First-principles data

tetragonal Co3Ni2 in P4/mmm; r2SCAN meta-GGA; worst-axis resistivity scaling figure of merit ρ0 × λ 11.4 ×10⁻¹⁶ Ω m²; degree of transport spin polarisation 61 %
orthorhombic Ti6TaZn5 in Immm; r2SCAN meta-GGA; worst-axis resistivity scaling figure of merit ρ0 × λ 30.0 ×10⁻¹⁶ Ω m²
monoclinic Ti8WGa2 in C2/m; r2SCAN meta-GGA; worst-axis resistivity scaling figure of merit ρ0 × λ 38.8 ×10⁻¹⁶ Ω m²
tetragonal HfTiCu4Al2 in P4/mmm; r2SCAN meta-GGA; worst-axis resistivity scaling figure of merit ρ0 × λ 13.1 ×10⁻¹⁶ Ω m²
tetragonal Ca2Ir4GeP3 in P-4m2; r2SCAN meta-GGA; worst-axis resistivity scaling figure of merit ρ0 × λ 87.1 ×10⁻¹⁶ Ω m²
LaPd2PtSi in I4mm; r2SCAN meta-GGA; worst-axis resistivity scaling figure of merit ρ0 × λ 17.7 ×10⁻¹⁶ Ω m²
tetragonal ThOs2Si2 in I4/mmm; r2SCAN meta-GGA; worst-axis resistivity scaling figure of merit ρ0 × λ 20.1 ×10⁻¹⁶ Ω m²
orthorhombic ZrTaC in Pmmn; r2SCAN meta-GGA; worst-axis resistivity scaling figure of merit ρ0 × λ 37.1 ×10⁻¹⁶ Ω m²
hexagonal ZrAgZn in P-6m2; r2SCAN meta-GGA; worst-axis resistivity scaling figure of merit ρ0 × λ 27.3 ×10⁻¹⁶ Ω m²
monoclinic Ag3TiBr2F6 in C2/m; r2SCAN meta-GGA; worst-axis resistivity scaling figure of merit ρ0 × λ 111 ×10⁻¹⁶ Ω m²; degree of transport spin polarisation -53 %
orthorhombic CaPd in Pnma; r2SCAN meta-GGA; worst-axis resistivity scaling figure of merit ρ0 × λ 41.7 ×10⁻¹⁶ Ω m²
monoclinic Ni2IrTe4 in C2/m; r2SCAN meta-GGA; worst-axis resistivity scaling figure of merit ρ0 × λ 28.3 ×10⁻¹⁶ Ω m²
MoPt6Ag in P4/mmm; r2SCAN meta-GGA; worst-axis resistivity scaling figure of merit ρ0 × λ 25.2 ×10⁻¹⁶ Ω m²
tetragonal Li5Hg4Pb in P4/mmm; r2SCAN meta-GGA; worst-axis resistivity scaling figure of merit ρ0 × λ 18.0 ×10⁻¹⁶ Ω m²
orthorhombic Mn5Ru in Cmmm; r2SCAN meta-GGA; worst-axis resistivity scaling figure of merit ρ0 × λ 36.2 ×10⁻¹⁶ Ω m²
CeB4 in P4/mbm; r2SCAN meta-GGA; worst-axis resistivity scaling figure of merit ρ0 × λ 21.9 ×10⁻¹⁶ Ω m²; degree of transport spin polarisation -30 %
orthorhombic Ti2S in Pnnm; r2SCAN meta-GGA; worst-axis resistivity scaling figure of merit ρ0 × λ 31.8 ×10⁻¹⁶ Ω m²
orthorhombic Sr2PdAg3 in Pmm2; r2SCAN meta-GGA; worst-axis resistivity scaling figure of merit ρ0 × λ 27.2 ×10⁻¹⁶ Ω m²
monoclinic Sc3Pt2Si4 in C2/m; r2SCAN meta-GGA; worst-axis resistivity scaling figure of merit ρ0 × λ 35.7 ×10⁻¹⁶ Ω m²
hexagonal Sc3RhZn3Ge2 in P-62m; r2SCAN meta-GGA; worst-axis resistivity scaling figure of merit ρ0 × λ 20.6 ×10⁻¹⁶ Ω m²
Zr2PtGa8 in P4/mmm; r2SCAN meta-GGA; worst-axis resistivity scaling figure of merit ρ0 × λ 30.7 ×10⁻¹⁶ Ω m²
CuSn2 in I4/mcm; r2SCAN meta-GGA; worst-axis resistivity scaling figure of merit ρ0 × λ 10.3 ×10⁻¹⁶ Ω m²
monoclinic La6Ru2N in P21/c; r2SCAN meta-GGA; worst-axis resistivity scaling figure of merit ρ0 × λ 45.3 ×10⁻¹⁶ Ω m²
tetragonal Cu3SiS4 in I-42m; r2SCAN meta-GGA; worst-axis resistivity scaling figure of merit ρ0 × λ 24.0 ×10⁻¹⁶ Ω m²
orthorhombic Y6CuAg5 in Immm; r2SCAN meta-GGA; worst-axis resistivity scaling figure of merit ρ0 × λ 14.0 ×10⁻¹⁶ Ω m²
hexagonal Na4Pt3 in P6/mmm; r2SCAN meta-GGA; worst-axis resistivity scaling figure of merit ρ0 × λ 25.7 ×10⁻¹⁶ Ω m²
SmZn2Al2 in I4/mmm; r2SCAN meta-GGA; worst-axis resistivity scaling figure of merit ρ0 × λ 23.7 ×10⁻¹⁶ Ω m²
hexagonal CeCrGe3 in P63/mmc; r2SCAN meta-GGA; worst-axis resistivity scaling figure of merit ρ0 × λ 94.9 ×10⁻¹⁶ Ω m²
orthorhombic Sc6Au5Sn in Immm; r2SCAN meta-GGA; worst-axis resistivity scaling figure of merit ρ0 × λ 20.0 ×10⁻¹⁶ Ω m²
orthorhombic ZrNb2Ru5B2 in Cmmm; r2SCAN meta-GGA; worst-axis resistivity scaling figure of merit ρ0 × λ 55.2 ×10⁻¹⁶ Ω m²
YTi4N6 in Cmcm; r2SCAN meta-GGA; worst-axis resistivity scaling figure of merit ρ0 × λ 92.5 ×10⁻¹⁶ Ω m²
orthorhombic Y2ZnSnGe in Pmmn; r2SCAN meta-GGA; worst-axis resistivity scaling figure of merit ρ0 × λ 54.6 ×10⁻¹⁶ Ω m²